Calculated properties

We ran PBEsol on TiCo4Ge3 (space group I4/mmm) (-1.2% biaxial strain in the (001) plane) and found that its net magnetization is 0.31 Bohr magnetons per atom.
We ran PBEsol+SOC on C4H12Br4FeP (space group F-43m, cubic) and found that its net magnetization is 0.23 Bohr magnetons per atom.